Computed values

We ran DFT (PBEsol) on a nanosheet of MoSnS2Te2 (lattice fixed to that of MoReS2Te2) and found that its mean distance to the nearest neighbour is 2.558 Å, its height between the outermost atoms is 4.673 Å and its mean distance from the Sn site to its 3 nearest neighbours is 2.460 Å.